DFT results

Crystal & Symmetry & Case & Method & Calculated Eg^dir [eV] \\
\hline
HfS4Sn & P2_1/m & two-dimensional crystal, 1 monolayer & HSE06+D3 & 2.490 \\
Na2O4RbSb & I-42m & (100)-oriented surface, 14.9 Å thin film & r2SCAN+D3(BJ)-ATM & 2.990 \\
Al2InPSb2 & P3m1 & (11-20)-oriented surface, 8.5 Å thin film & HSE06 & 1.713 \\
Y2Sc2AlN5 & C2/m & - & r²SCAN & 1.516 \\
GaNSr & P4/nmm & (100)-oriented surface, 5.7 Å thin film & WC & 0.850 \\
La3NPBi & P21/m & (010) surface, 6.5 Å film & HSE06 & 0.348 \\
Cd2Zn3S2Se3 & Imm2 & (100) surface, 4.0 Å film & HISS & 3.397 \\
AtFRa & P4/nmm & (101)-oriented surface, 8.3 Å thin film & HISS & 3.547 \\